Simulation summary

[PBEsol] wurtzite GaN co-doped with Ca (8.33% of cation sites) and Hf (8.33% of cation sites), stress-free, one quasi-random Ga40Ca4Hf4N48 cell, single domain (remark: the same calculation in r2SCAN+rVV10 missed its lab check): piezoelectric tensor component d33 = 5.8 pm/V, piezoelectric tensor component d31 = -2.6 pm/V, piezoelectric tensor component d15 = -4.1 pm/V, d33,f (clamped film, along c) = 3.90 pm/V
[PBEsol] wurtzite Al0.75Sc0.25N with Mg on 4.17% of the cation sites and Zr on 4.17% of the cation sites, stress-free, one quasi-random Al32Sc12Zr2Mg2N48 cell, single domain (remark: the same calculation in r2SCAN+rVV10 missed its lab check): piezoelectric tensor component d33 = 24.7 pm/V, piezoelectric tensor component d31 = -9.0 pm/V, piezoelectric tensor component d15 = -3.1 pm/V, d33,f (clamped film, along c) = 12.96 pm/V
[PBEsol] wurtzite Al0.83Sc0.17N with In on 4.17% of the cation sites, stress-free, one quasi-random Al38Sc8In2N48 cell, single domain (remark: the same calculation in r2SCAN+rVV10 missed its lab check): piezoelectric tensor component d33 = 11.3 pm/V, piezoelectric tensor component d31 = -4.5 pm/V, piezoelectric tensor component d15 = -3.4 pm/V, d33,f (clamped film, along c) = 7.21 pm/V
[r2SCAN] polar orthorhombic (Pca21) HfO2 with Mn on 3.12% of the cation sites and compensating vacancies on 1.56% of the O sites, stress-free, one quasi-random Hf31MnO63 cell, single domain, axis 1 the long one and 3 along the polarization as counted from fluorite (remark: not checked against measurements): piezoelectric tensor component d33 = -1.3 pm/V, piezoelectric tensor component d31 = -3.4 pm/V, piezoelectric tensor component d32 = -1.9 pm/V, piezoelectric tensor component d15 = -3.2 pm/V, piezoelectric tensor component d24 = 6.6 pm/V, d33,f (clamped film, along c) = -2.87 pm/V
[HSE06] wurtzite AlN with In on 50% of the cation sites, stress-free, one quasi-random Al24In24N48 cell, single domain (remark: the same calculation in r2SCAN+rVV10 missed its lab check): piezoelectric tensor component d33 = 6.1 pm/V, piezoelectric tensor component d31 = -2.8 pm/V, piezoelectric tensor component d15 = -4.8 pm/V, d33,f (clamped film, along c) = 4.20 pm/V
[PBEsol] wurtzite AlN co-doped with Mg (4.17% of cation sites) and Si (4.17% of cation sites), stress-free, one quasi-random Al44Mg2Si2N48 cell, single domain (remark: the same calculation in r2SCAN+rVV10 missed its lab check): piezoelectric tensor component d33 = 6.1 pm/V, piezoelectric tensor component d31 = -2.5 pm/V, piezoelectric tensor component d15 = -3.2 pm/V, d33,f (clamped film, along c) = 4.53 pm/V
[LDA] wz-Al0.67Sc0.33N with a cation-site Lu concentration of 16.7%, stress-free, one quasi-random Al24Sc16Lu8N48 cell, single domain (remark: the same calculation in r2SCAN+rVV10 missed its lab check): piezoelectric tensor component d33 = 100.5 pm/V, piezoelectric tensor component d31 = -34.4 pm/V, piezoelectric tensor component d15 = -1.5 pm/V, d33,f (clamped film, along c) = 28.05 pm/V
[PBEsol] wurtzite Zn0.67Mg0.33O with Sc on 4.17% of the cation sites and compensating vacancies on 2.08% of the cation sites, stress-free, one quasi-random Zn29Mg16Sc2O48 cell, single domain (remark: the same calculation in r2SCAN+rVV10 missed its lab check; functionals disagree widely): piezoelectric tensor component d33 = 25.2 pm/V, d33,f (clamped film, along c) = 12.75 pm/V
[PBEsol] wurtzite GaN co-doped with Sr (12.5% of cation sites) and Zr (12.5% of cation sites), stress-free, one quasi-random Ga36Sr6Zr6N48 cell, single domain (remark: the same calculation in r2SCAN+rVV10 missed its lab check): piezoelectric tensor component d33 = 6.8 pm/V, piezoelectric tensor component d31 = -3.2 pm/V, piezoelectric tensor component d15 = -4.9 pm/V, d33,f (clamped film, along c) = 4.09 pm/V
[LDA] B-doped wurtzite AlN (16.7% of cations replaced), dopants in full columns along [0001], stress-free, Al40B8N48 cell, single domain (remark: the same calculation in r2SCAN+rVV10 missed its lab check): piezoelectric tensor component d33 = 6.0 pm/V, piezoelectric tensor component d31 = -2.4 pm/V, piezoelectric tensor component d15 = -2.0 pm/V, d33,f (clamped film, along c) = 4.41 pm/V
[LDA] wurtzite GaN co-doped with Zn (8.33% of cation sites) and Zr (8.33% of cation sites), stress-free, one quasi-random Ga40Zn4Zr4N48 cell, single domain (remark: the same calculation in r2SCAN+rVV10 missed its lab check): piezoelectric tensor component d33 = 5.4 pm/V, piezoelectric tensor component d31 = -2.5 pm/V, piezoelectric tensor component d15 = -3.9 pm/V, d33,f (clamped film, along c) = 3.76 pm/V
[r2SCAN+rVV10] wurtzite AlN co-doped with Mg (12.5% of cation sites) and W (4.17% of cation sites), stress-free, one quasi-random Al40Mg6W2N48 cell, single domain (remark: this method missed its lab check): piezoelectric tensor component d33 = 8.7 pm/V, piezoelectric tensor component d31 = -3.2 pm/V, piezoelectric tensor component d15 = -2.5 pm/V, d33,f (clamped film, along c) = 6.32 pm/V
[PBEsol] polar orthorhombic (Pca21) HfO2 with Tb on 12.5% of the cation sites and compensating vacancies on 3.12% of the O sites, stress-free, one quasi-random Hf28Tb4O62 cell, single domain, axis 1 the long one and 3 along the polarization as counted from fluorite (remark: not checked against measurements): piezoelectric tensor component d33 = -1.2 pm/V, piezoelectric tensor component d31 = 3.0 pm/V, piezoelectric tensor component d32 = -3.5 pm/V, piezoelectric tensor component d15 = 5.6 pm/V, piezoelectric tensor component d24 = 9.5 pm/V, d33,f (clamped film, along c) = -1.49 pm/V
[PBEsol] w-AlN with 4.17% P on the anion sublattice, stress-free, Al48P2N46 cell, single domain (remark: the same calculation in r2SCAN+rVV10 missed its lab check): piezoelectric tensor component d33 = 6.0 pm/V, piezoelectric tensor component d31 = -2.4 pm/V, piezoelectric tensor component d15 = -3.1 pm/V, d33,f (clamped film, along c) = 4.61 pm/V
[r2SCAN+rVV10] wurtzite GaN:Be (12.5% of cation sites) with compensating N vacancies (4.17% of N sites), stress-free, one quasi-random Ga42Be6N46 cell, single domain (remark: this method missed its lab check): piezoelectric tensor component d33 = 2.7 pm/V, piezoelectric tensor component d31 = -1.5 pm/V, piezoelectric tensor component d15 = -3.2 pm/V, d33,f (clamped film, along c) = 1.99 pm/V
[LDA] polar orthorhombic (Pca21) Hf0.5Zr0.5O2 with Ti on 25% of the cation sites, stress-free, one quasi-random Hf12Zr12Ti8O64 cell, single domain, axis 1 the long one and 3 along the polarization as counted from fluorite (remark: not checked against measurements): piezoelectric tensor component d33 = -2.6 pm/V, piezoelectric tensor component d31 = -5.8 pm/V, piezoelectric tensor component d32 = -2.8 pm/V, piezoelectric tensor component d15 = -6.7 pm/V, piezoelectric tensor component d24 = 11.9 pm/V, d33,f (clamped film, along c) = -5.02 pm/V